Computed values

A sheet of CuCl2 (+3% uniaxial strain in its plane, at right angles to a shortest lattice vector) was studied in DFT-HSE06, where its largest atomic spin magnetic moment equals 0.586 Bohr magnetons.
A 2D sheet of Se4Te2Ti3 was studied in rev-vdW-DF2, where its electronic density of states near the Fermi level (within about 0.2 eV) equals 0.388 states/eV per atom.